Calculated properties

hexagonal zinc oxide (ZnO) [P63mc, #186], (11-20) face, terminated by ZnO over ZnO / r2SCAN / surface energy: 1.1 J/m2
oxyvanite (trivanadium pentoxide), (132) face, terminated by V3O5 over V3O5 / r2SCAN / surface energy: 1.7 J/m2
hexagonal Ti4SiN3 [P63/mmc, #194], (10-10) face, terminated by Si (out of Ti2SiN2) over 2 Ti (out of Ti4N2), 2 N (out of Ti2SiN2), Ti2Si (out of Ti2SiN2), Ti2N2 (out of Ti4N2), Ti2N2 (out of Ti2SiN2) and Ti2SiN2 / r2SCAN / surface energy: 1.6 J/m2
Cs2PdSb2 [Cmcm], (010) surface, ending in Cs over CsSb2 / r²SCAN+rVV10 / surface energy: 0.2 J/m2
monoclinic Ca2Ir2Ge [C2/c, #15], (110) face, terminated by Ca over Ir / r2SCAN / surface energy: 1.3 J/m2
Zr4GeP [P4/mcc], (001) surface, ending in half a plane of GeP over 4 Zr / r2SCAN / surface energy: 1.9 J/m2
triclinic Gd4Zr3O12 [P-1, #2], (01-2) face, terminated by 2 O over O / r2SCAN / surface energy: 0.9 J/m2
CaLa2MoO6 [P21/c], (010) surface, ending in O over O and LaO / r²SCAN+U / surface energy: 1.1 J/m2
C54 TiSi2 [Fddd], (001) surface, ending in TiSi2 over TiSi2 / r2SCAN / surface energy: 2.0 J/m2
Zr5CN4 [R-3m], (10-11) surface, ending in half a plane of Zr over N, Zr, N, Zr and C / r2SCAN / surface energy: 2.6 J/m2
HgZnTe2 [Pmc21], (010) surface, ending in Te over Zn / r²SCAN+rVV10 / surface energy: 0.3 J/m2
L12 zirconium trialuminide [Pm-3m, #221], (110) face, terminated by a half layer of Al over ZrAl / r2SCAN / surface energy: 1.5 J/m2